Task: estimate the LDA result for LiZnSBr [P3m1, trigonal].
Answer: bulk elastic modulus 49 GPa